{"formula": "Sr2TiO4 member of the Ruddlesden-Popper homologous series", "case": "stress-free, space group I4/mmm, the ideal Ruddlesden-Popper cell's axes a ≤ b, single domain at 0 K and fixed strain", "xc": "r²SCAN+rVV10 with PBEsol's Born charges and ε∞", "remark": "this method missed its lab check", "static ε_r (E ∥ a)": 70.4, "zero-frequency dielectric constant for E ∥ b": 70.4, "total (ionic + electronic) dielectric constant in the c direction": 18.9}
{"formula": "anatase-phase TiO2 with 2 Ti replaced by Sc and 2 O replaced by F in a cell of 8 formula units", "case": "lowest-energy configuration found, relaxed to zero stress, space group C2/m, parent anatase axes with a ≤ b, single domain at 0 K and constant strain", "xc": "r²SCAN+rVV10 with its own Born charges and ε∞", "remark": "this method missed its lab check", "static ε_r (E ∥ a)": 37.3, "zero-frequency dielectric constant for E ∥ b": 39.6, "total (ionic + electronic) dielectric constant in the c direction": 16.9}